Within r2SCAN+rVV10 with HSE06 band edges, Ge_As in ordered AlSb0.75As0.25 in P-43m (ordered alloy) (remark: this method missed its lab check) is found to have a highest stable charge of 0.00 e and a lowest stable charge of -1 e. Within DD-PBE0 on HSE06 geometries, F on O's site next to N on O's site in HfSiO4 in I41/amd (charge -1, spin 1/2, about Cs symmetry, nucleus: Si with 1 N at 1.63 Å, 2 O at 1.65 Å and 1 Si at 2.64 Å, with the most spin) (remark: this charge is never the stable one) is found to have a net spin on the atom (in its Voronoi cell) of 0.405 electrons.